Computed values

We ran DFT-PBEsol on PbNa₂GeO₄ (I222, orthorhombic) and found that its harmonic mean of the directional hole effective masses is 1.060 m0.
We ran PET-OMAD-S (machine-learned potential) on Pb₂STe (R3m, rhombohedral) (R3m order with 38% unlike pairs) and found that its mean atomic volume is 29.4 A^3/atom.
We ran DFT-PBEsol on B₂Al₂NP₃ (P3m1, trigonal) and found that its Debye temperature ΘD from the average sound velocity is 696.6 K.
When tetragonal silver indium diselenide (+1.6% uniaxial strain along [001]) is calculated with DFT-r2SCAN, the median ħω of optical transitions is 4.105 eV, the energy relative to the unstrained structure is 0.484 meV per atom and the uniaxial stress (+ tensile, − compressive) is 0.361 GPa.
When L12 Fe3Ga (Pm-3m) (spins parallel) is calculated with DFT-HSE06, the calculated bandgap energy is 0.00 eV.
We ran DFT-r2SCAN on TiMoPt4 (Pmmm) and found that its density of states N(E) averaged over approximately EF ± 0.2 eV is 0.571 states/eV per atom.
We ran DFT-PBEsol on YAlCO (R3̄m, rhombohedral) and found that its heat of formation is -1.72 eV/atom.
We ran DFT-PBEsol on Zr₃O (P6₃22, hexagonal) and found that its density of states N(E) averaged over approximately EF ± 0.2 eV is 0.703 states/eV per atom.